DFT results

Calculations on a sheet of WSeTe with PW91 (remark: doubtful) yield an ionization energy of 5.4 eV.